Simulation summary

Task: estimate the r²SCAN result for F bound to the Nb vacancy in niobium trialuminide (I4/mmm) (F adjacent to 2 Al).
Answer: QTAIM atomic charge q(F) -1.03 e and F Bader volume 11.9 Å^3

Task: estimate the rev-vdW-DF2 result for Sc substituting for one Ru atom in the first layer of the Ru(0001) surface (remark: this method missed its lab check on pure metals).
Answer: substitutional formation energy E_form (Sc supplied by solid scandium, Ru removed to solid ruthenium) -1.77 eV and segregation energy ΔE_seg referenced to a like site 4.2 Å beneath the surface (negative values favour this site) -1.57 eV

Task: estimate the LDA result for polar orthorhombic (Pca21) ZrO2 with Gd on 12.5% of the cation sites and F on 6.25% of the anion sites (stress-free, one quasi-random Zr28Gd4O60F4 cell) (remark: not checked against measurements).
Answer: Hill bulk modulus, BH 216 GPa and G_VRH 99 GPa

Q: What does RPBE give for Cu at the Ir Σ3 (111)[1-10] symmetric tilt GB (fcc) (one solute per 0.77 nm² of boundary area) (remark: only its sign in r2SCAN was checked against measurements)?
A: The Rice-Wang change in work of separation per solute atom, solute at its most stable site on either fracture surface (negative if embrittling) is -0.17 eV.

Task: estimate the r²SCAN+rVV10//rev-vdW-DF2 result for the reaction Si2* → 2 Si* on Si-terminated NiSi2(111) (remark: the same calculation in rev-vdW-DF2 missed its lab check; an adsorbate's atoms are at most weakly bonded to each other).
Answer: forward barrier Ea,fwd, referenced to the adsorbed reactant 0.07 eV

Q: What does scalar-relativistic r²SCAN give for the Al + Ti system (two neutral atoms in free space) (for the lowest-energy unrestricted determinant found)?
A: The net number of unpaired electrons at 0.45 Å is 1, the net number of unpaired electrons at 0.5 Å is 1, the net number of unpaired electrons at 0.6 Å is 1, the net number of unpaired electrons at 0.7 Å is 1, the net number of unpaired electrons at 0.8 Å is 3 and the net number of unpaired electrons at 0.9 Å is 5.

Task: estimate the a collision-limit estimate on r²SCAN-D4//PBE0-D3(BJ) result for the gas-phase reaction GeCl(OH)3 → GeCl(OH)2 + OH (remark: not checked against measurements).
Answer: upper limit of log10 k∞ (k∞ in s⁻¹) at 200 °C -26.4, upper limit of log10 k∞ (k∞ in s⁻¹) at 300 °C -18.6 and upper limit of log10 k∞ (k∞ in s⁻¹) at 400 °C -13.1

Q: What does HSE06 give for a nitrogen–gallium divacancy (V_N–V_Ga) in wurtzite gallium(III) nitride (P63mc) (charge +1, spin 1/2, about C1 symmetry, nucleus: Ga with 4 N at 1.92 to 1.95 Å, 1.92 Å from the atom with the most spin)?
A: The ⁶⁹Ga quadrupolar coupling constant CQ is -12.1 MHz, the asymmetry parameter η is 0.21, the ∫(ρ↑ − ρ↓) dV over the atom's Voronoi cell is -0.004 electrons, the spin-up minus spin-down s occupation in the atom's PAW sphere is -0.006 electrons, the PAW-sphere p spin population of the atom is -0.010 electrons and the d-projected spin magnetization within the atom's PAW sphere is 0.010 electrons.

Q: What does r²SCAN+rVV10 give for a surface O atom (bonded to Si, and to Zr of the adsorbate; accepting 2 H bonds from O; 0.4 Å below the adsorbate-free surface's top heavy atom; one of 2 alike) beside reacted Zr(NMe2)4 (turned into C8H26N4Zr (with H2 from the slab, on O)) on a-SiO2 functionalized with OH at 4.1 groups/nm² (adsorbed at an areal density of 0.69/nm²) (remark: one small patch, and a learned potential made the glass; the surface is metastable, as it has a lower form; other products may be lower)?
A: The length of the O–Si bond is 1.60 Å, the length of the O-Zr bond to the adsorbed species is 2.35 Å and the smallest hydrogen–acceptor separation in hydrogen bonds donated to this atom by oxygen is 1.58 Å.

Q: What does r²SCAN give for aluminum at an interstitial site (Al_i) in β-silicon nitride (remark: may be far off, from a poor partition)?
A: The Bader charge on Al for defect charge state q = +3 is 2.43 e, the Bader charge on Al for defect charge state q = +2 is 1.69 e, the Bader charge on Al for defect charge state q = +1 is 2.51 e, the Bader charge on Al for defect charge state q = -3 is 2.51 e, the Bader charge on Al for defect charge state q = -4 is 2.51 e and the Bader charge on Al for defect charge state q = -5 is 2.50 e.

Q: What does ωB97M-V//PBE0-D3(BJ) give for the gas-phase reaction SiCl3(NiPr2) → SiCl3 + NiPr2 (remark: not checked against measurements)?
A: The BDE at 298 K is 406.7 kJ/mol, the G(products) − G(reactants) at 298 K and 1 bar is 346 kJ/mol, the G(products) − G(reactants) at 500 K and 1 bar is 303 kJ/mol and the G(products) − G(reactants) at 700 K and 1 bar is 261 kJ/mol.

Task: estimate the RPBE result for niobium replacing aluminum (Nb_Al) in copper dialuminide (I4/mcm) (remark: not checked against measurements).
Answer: defect formation energy relative to the lowest-energy Nb site at the Cu-rich limit where a native defect becomes spontaneous 0.00 eV, defect formation energy relative to the lowest-energy Nb site at the Al-rich limit where a native defect becomes spontaneous 0.00 eV and formation energy above that of the most favorable Nb site, for chemical potentials at the middle of their allowed range 0.00 eV

Q: What does ωB97M-V//ωB97X-D3(BJ) give for the gas-phase ligand-exchange reaction TiBr4 + SiH2Cl2 → TiHBr3 + SiHBrCl2 (remark: not checked against measurements; part of the path wasn't followed, so the barrier may be higher)?
A: The enthalpy of the singlet transition state relative to the separated reactants at 298 K is 112.3 kJ/mol.

Task: estimate the one-shot HSE06 on r²SCAN+rVV10 orbitals and geometries result for a free-standing brookite TiO2(010) slab with 4 cation layers (indexed with a = 9.2 Å, b = 5.4 Å, c = 5.1 Å, no adsorbates) (remark: not checked against measurements; the k-mesh can miss a band edge).
Answer: ionisation potential averaged over the two faces 8.41 eV

Q: What does r²SCAN give for diffusion of interstitial helium in diamond (carbon) (path: the lowest for long-range travel, charge 0) (remark: this method missed its lab check)?
A: The activation volume for migration (positive when the barrier increases with pressure) is 1.1 Å^3, the biaxial strain sensitivity of the activation energy for migration, (001) plane, tension positive is -54 meV/%, the lower limit over orientations of the slope of hopping barrier versus tensile strain, uniaxial loading along [110] is -109 meV/% and the largest (most positive) strain coefficient of the migration energy among orientations, under uniaxial tension along [110] is 56 meV/%.

Q: What does scalar-relativistic ωB97M-V give for the Cs + Tl system (two neutral atoms in free space) (lowest-energy state found, classical scattering from the repulsive branch, as a function of c.m. collision energy) (remark: not checked against measurements)?
A: The elastic momentum-transfer cross section Qm at 100 eV is 6.35 Å², the elastic momentum-transfer cross section Qm at 300 eV is 4.07 Å², the elastic momentum-transfer cross section Qm at 1000 eV is 2.37 Å² and the elastic momentum-transfer cross section Qm at 3000 eV is 1.32 Å².